The reaction O-H* + HfCl4 → O-HfCl3* + HCl at a full inhibitor layer of benzotriazole (bound by benzotriazole + OH* → C6H4N3* + H2O; 2.1 per nm²) on amorphous SiO2 with 4.1 OH per nm² (1.45 nm² cell) was studied in optB88-vdW//r²SCAN+rVV10 (remark: not checked against measurements; one patch of a glass that a learned potential made; the slab has a lower form), where its transition-state energy (relative to the separated reactants) equals -0.33 eV, its activation barrier (from the adsorbed state) equals 0.84 eV, its shift of the transition-state energy by the inhibitor (inhibited less uninhibited surface, each at its best site) equals 0.36 eV, its reaction energy (from the separated reactants to the adsorbed products) equals -0.40 eV and its reaction energy (from the separated reactants to the separated products) equals -0.18 eV.